PBEsol on r2SCAN geometries run on Ti₂N [P4₂/mnm, tetragonal], Ti-site Cu (remark: not checked against measurements) finished: defect formation energy of dissolved Cu, chemical potentials fixed by bulk Cu and bulk Ti = 3.28 eV
PBEsol on rescaled r2SCAN geometries run on Al₃Sc [Pm3̄m, cubic], N in an interstitial position, N incorporated from NH₃ with loss of H₂, at its preferred site coordinated to 4 Al and 2 Sc (remark: not checked against measurements) finished: heat of solution without zero-point correction = 0.50 eV, energy of solution corrected for zero-point vibrations using r2SCAN frequencies = 0.08 eV
r2SCAN+rVV10 run on densified amorphous SiO2, one NH3 molecule, at one cell's lowest site, centred 2.37 Å from the nearest atom of the undisturbed glass, closest contact N to Si 2.05 Å (remark: not checked against measurements; the glass is a bond-switching model) finished: solution energy E_sol (gas-phase reference, negative = bound) = -0.62 eV, ΔZPE of dissolution = 0.15 eV
optB86b-vdW on r2SCAN geometries run on TiAl₃ [I4/mmm, tetragonal], Ti-site Hf (remark: not checked against measurements) finished: defect formation energy of dissolved Hf, chemical potentials fixed by bulk Hf and bulk Ti = 0.13 eV